Calculations on gaseous WHF2⁻ (triplet, anion of: difluorohydridotungsten) with ωB97X-D3(BJ) (remark: a ground state's spin is unsure) yield a lowest spin population on an individual fluorine atom from Hirshfeld analysis of 0.04 and a most positive spin population of an individual fluorine atom from Hirshfeld analysis of 0.07.

With ωB97X-D3(BJ), we obtain for gaseous Si(SiMe3)F3⁻ (doublet, anion of: trifluoro(trimethylsilyl)silane) (remark: the ion is at best metastable) a lowest spin population on an individual fluorine atom from Hirshfeld analysis of 0.02 and a most positive spin population of an individual fluorine atom from Hirshfeld analysis of 0.08.